When Cs2K2SSe (P4mm) is calculated with vdW-DF-cx, the volume is 38.1 Å³/atom.

We ran r2SCAN meta-GGA on In2MoO8Se (Cmmm) and found that its volume is 12.1 Å³/atom.

We ran r2SCAN+rVV10 on Ni3C (R-3c) (-1% uniaxial strain along [11-20]) and found that its volume is 9.5 Å³/atom.

We ran r2SCAN+SOC on Ti3NbIn2 (P4/mmm) (at 10 GPa) and found that its volume is 17.2 Å³/atom.

When AgIrMg4Sn2 (P-6m2) is calculated with r2SCAN meta-GGA, the volume is 20.2 Å³/atom.

We ran r2SCAN+rVV10 on Ge2SSbScSe4 (Cm) and found that its volume is 24.5 Å³/atom.

When PbGeSi2O8 (Immm) is calculated with HSE06 hybrid DFT, the volume is 9.6 Å³/atom.

When OSc2 (Fddd) is calculated with r2SCAN+D3(BJ)-ATM, the volume is 15.3 Å³/atom.

When Al3AsIn4N6 (R3m) is calculated with HSE12, the volume is 14.7 Å³/atom.

When CsS3Si (P-1) (-1.5% [100] uniaxial strain) is calculated with r2SCAN meta-GGA, the volume is 28.3 Å³/atom.

When La3OY (Pm-3m) (under 0.5 GPa pressure) is calculated with AM05, the volume is 26.3 Å³/atom.

We ran r2SCAN meta-GGA on AgSe (C2/m) and found that its volume is 22.0 Å³/atom.